Calculations on the reaction O-Mn(EtCp)* + H2S → O-Mn(SH)* + EtCpH (co-reactant's ligand exchange; following O-H* + Mn(EtCp)2 → O-Mn(EtCp)* + EtCpH; the grafted Mn is bonded to one O and one OH of the surface) on α-cristobalite SiO2(101) terminated by 4.9 non-geminal single silanol groups per nm² (1.63 nm² slab cell) with transition-state theory on rev-vdW-DF2//r²SCAN+rVV10 (remark: r2SCAN+rVV10 missed its lab check on barriers; the products lie above the transition state) yield a log10 of the rate constant of crossing the barrier in s⁻¹ (from the adsorbed state, 300 °C) of 8.4 and a log10 of the rate constant of crossing the barrier in s⁻¹ (from the adsorbed state, 400 °C) of 8.9.
Calculations on the reaction Si-H* + InEt3 → Si-InEt2* + C2H6 (ligand exchange on a hydrogen-ended surface) on H-terminated Si(100)-(2×1) with one H per dimer atom (periodic cell with a 1.18 nm² cross section) with transition-state theory on rev-vdW-DF2//r²SCAN+rVV10 (remark: not checked against measurements) yield a log10 of the rate constant of crossing the barrier in s⁻¹ (from the adsorbed state, 100 °C) of 1.4, a log10 of the rate constant of crossing the barrier in s⁻¹ (from the adsorbed state, 200 °C) of 3.7, a log10 of the rate constant of crossing the barrier in s⁻¹ (from the adsorbed state, 300 °C) of 5.2 and a log10 of the rate constant of crossing the barrier in s⁻¹ (from the adsorbed state, 400 °C) of 6.3.
With transition-state theory on rev-vdW-DF2//r²SCAN+rVV10, we obtain for the reaction O-H* + SiH2Cl2 → O-SiH2Cl* + HCl (first ligand exchange) on chlorinated α-Al2O3(0001), with 5.1 terminal Cl and 5.1 bridging OH per nm² (1.37 nm² cell) (remark: r2SCAN+rVV10 missed its lab check on barriers) a log10 of the rate constant of crossing the barrier in s⁻¹ (from the adsorbed state, 300 °C) of -5.7 and a log10 of the rate constant of crossing the barrier in s⁻¹ (from the adsorbed state, 400 °C) of -3.2.